Calculated properties

* OsRb₂O₃ (P6₃/m): r2SCAN+rVV10 nearest neighbours (Os–O) 1.78 Å, nearest neighbours (Rb–O) 2.84 Å
* C8H24AlGe2P (P-1): r2SCAN+rVV10 nearest neighbours (C–H) 1.09 Å, nearest neighbours (Ge–C) 1.94 Å, nearest neighbours (Al–C) 1.97 Å, nearest neighbours (Ge–P) 2.31 Å